* BaMnO2S (P4/mmm): PET-OMat-S (machine-learned potential) GH 30.99 GPa, Young's modulus (Voigt–Reuss–Hill average) 80.73 GPa, highest phonon frequency at q = 0 for the cell used in the calculation 347.6 cm^-1, Poisson's ratio νH in the Hill approximation 0.303, polycrystalline longitudinal elastic wave velocity vl 4.666 km/s, transverse acoustic velocity vT in polycrystalline form 2.482 km/s
* PtCoO2 (R-3m): SevenNet-l3i5 (machine-learned potential) mean atomic volume 11 Å³ per atom